Crystal & Space group & Case & Theory & Nearest-neighbour Ir–Te distance, charge state +2 [Å] & off-centre displacement of the Ir atom at charge +2 [Å] & Nearest-neighbour Ir–Te distance, charge state +1 [Å] & off-centre displacement of the Ir atom at charge +1 [Å] \\
\hline
ordered Mg$_{0.75}$Cd$_{0.25}$Te & P$\bar{4}$3m, No. 215 & Ir-on-Mg substitution (IrMg), an ordered alloy & HSE06 & 2.53 & 0.10 & 2.59 & 0.02 \\